Si–N bond-breaking reaction between NH2O⁻ and a cluster mimicking silicon nitride (Si(NHSiH3)3-NH2) under aqueous conditions, 3 further explicit waters, etchant at 1 mol/L, associative path by ωB97M-V/SMD//B3LYP-D4 (remark: this method missed its lab check; a lower path may exist; ωB97M-V's Si-N barriers are far below those from measured etch rates) -> gas-phase electronic contribution to the activation free energy at 25 °C -46.2 kJ mol⁻¹, continuum solvation contribution to the Gibbs energy of activation at 25 °C 34.6 kJ mol⁻¹, ΔZPE term of the free-energy barrier ΔG‡ at 25 °C 16.0 kJ mol⁻¹, thermal enthalpy correction to ΔG‡ (excluding ZPE) at 25 °C -3.4 kJ mol⁻¹, entropy term (-TΔS) of the free energy barrier at 25 °C 64.2 kJ mol⁻¹
Si-Si oxidation step for Si in HF/H2O2/H2O solution (cluster model: SiH2(SiH3)-SiH3), 3 further explicit waters, etchant at 1 mol/L, its parts already together, one-step oxidation by ωB97M-V/SMD//B3LYP-D4 (remark: this method missed its lab check) -> gas-phase electronic contribution to the activation free energy at 25 °C 98.5 kJ mol⁻¹, continuum solvation contribution to the Gibbs energy of activation at 25 °C -12.3 kJ mol⁻¹, ΔZPE term of the free-energy barrier ΔG‡ at 25 °C -3.8 kJ mol⁻¹, thermal enthalpy correction to ΔG‡ (excluding ZPE) at 25 °C 1.9 kJ mol⁻¹, entropy term (-TΔS) of the free energy barrier at 25 °C 45.5 kJ mol⁻¹
breaking of the Ga-N bond in [Ga(OH)3-NH2]⁻ (a model cluster for GaN under alkaline conditions) by HF in aqueous solution, 3 further explicit waters, etchant at 1 mol/L, a path on which the metal first binds the new group by ωB97M-V/SMD//B3LYP-D4 (remark: this method missed its lab check; the metal has fewer neighbors than in many solids, so may react far more easily than its film; the metal may hold too few waters; ωB97M-V's barriers on metals are below measured ones) -> gas-phase electronic contribution to the activation free energy at 25 °C 44.0 kJ mol⁻¹, continuum solvation contribution to the Gibbs energy of activation at 25 °C -10.8 kJ mol⁻¹, ΔZPE term of the free-energy barrier ΔG‡ at 25 °C -8.5 kJ mol⁻¹, thermal enthalpy correction to ΔG‡ (excluding ZPE) at 25 °C 2.9 kJ mol⁻¹, entropy term (-TΔS) of the free energy barrier at 25 °C -9.4 kJ mol⁻¹
OH⁻-induced splitting of Ge(OH)F2-OGe(OH)3 (GeO2 model cluster) at its Ge–O bond under aqueous conditions, 3 further explicit waters, etchant at 1 mol/L, associative path by ωB97M-V/SMD//B3LYP-D4 (remark: this method missed its lab check) -> gas-phase electronic contribution to the activation free energy at 25 °C 68.5 kJ mol⁻¹, continuum solvation contribution to the Gibbs energy of activation at 25 °C -5.1 kJ mol⁻¹, ΔZPE term of the free-energy barrier ΔG‡ at 25 °C -9.8 kJ mol⁻¹, thermal enthalpy correction to ΔG‡ (excluding ZPE) at 25 °C -4.4 kJ mol⁻¹, entropy term (-TΔS) of the free energy barrier at 25 °C 10.3 kJ mol⁻¹
Si–N bond-breaking reaction between HF2⁻ and a cluster mimicking silicon nitride (Si(NHSiH3)2(NH2)-NH2) under aqueous conditions, 3 further explicit waters, etchant at 1 mol/L, associative path by ωB97M-V/SMD//B3LYP-D4 (remark: this method missed its lab check; ωB97M-V's Si-N barriers are far below those from measured etch rates) -> gas-phase electronic contribution to the activation free energy at 25 °C -10.2 kJ mol⁻¹, continuum solvation contribution to the Gibbs energy of activation at 25 °C -35.3 kJ mol⁻¹, ΔZPE term of the free-energy barrier ΔG‡ at 25 °C 22.6 kJ mol⁻¹, thermal enthalpy correction to ΔG‡ (excluding ZPE) at 25 °C -1.7 kJ mol⁻¹, entropy term (-TΔS) of the free energy barrier at 25 °C 57.2 kJ mol⁻¹
aqueous Si–N bond cleavage in Si(NHSiH3)2F-NHSiH3 (Si3N4 cluster model) by H2O with the assistance of H3PO4, 3 further explicit waters, etchant at 1 mol/L, associative path by ωB97M-V/SMD//B3LYP-D4 (remark: this method missed its lab check; ωB97M-V's Si-N barriers are far below those from measured etch rates) -> gas-phase electronic contribution to the activation free energy at 25 °C 75.9 kJ mol⁻¹, continuum solvation contribution to the Gibbs energy of activation at 25 °C -5.8 kJ mol⁻¹, ΔZPE term of the free-energy barrier ΔG‡ at 25 °C -11.5 kJ mol⁻¹, thermal enthalpy correction to ΔG‡ (excluding ZPE) at 25 °C -4.0 kJ mol⁻¹, entropy term (-TΔS) of the free energy barrier at 25 °C 7.5 kJ mol⁻¹
cleavage of the Ge–O bond by HCl in water for the Ge(OH)F2-OGe(OH)3 cluster model of GeO2, 3 further explicit waters, etchant at 1 mol/L, its parts already together, associative path by ωB97M-V/SMD//B3LYP-D4 (remark: this method missed its lab check) -> gas-phase electronic contribution to the activation free energy at 25 °C 49.0 kJ mol⁻¹, continuum solvation contribution to the Gibbs energy of activation at 25 °C -16.6 kJ mol⁻¹, ΔZPE term of the free-energy barrier ΔG‡ at 25 °C -6.4 kJ mol⁻¹, thermal enthalpy correction to ΔG‡ (excluding ZPE) at 25 °C 0.2 kJ mol⁻¹, entropy term (-TΔS) of the free energy barrier at 25 °C -0.6 kJ mol⁻¹
the aqueous cleavage of the Si-O bond of Si(OH)3-OZr(OH)3 (a cluster model of a silicate of Zr) by H3PO4, 3 further explicit waters, etchant at 1 mol/L, associative path by ωB97M-V/SMD//B3LYP-D4 (remark: this method missed its lab check; the metal has fewer neighbors than in many solids, so may react far more easily than its film; the metal may hold too few waters; forms with a further bridge, which can be much lower, were left out) -> gas-phase electronic contribution to the activation free energy at 25 °C 87.5 kJ mol⁻¹, continuum solvation contribution to the Gibbs energy of activation at 25 °C -20.1 kJ mol⁻¹, ΔZPE term of the free-energy barrier ΔG‡ at 25 °C -2.7 kJ mol⁻¹, thermal enthalpy correction to ΔG‡ (excluding ZPE) at 25 °C -2.8 kJ mol⁻¹, entropy term (-TΔS) of the free energy barrier at 25 °C 6.9 kJ mol⁻¹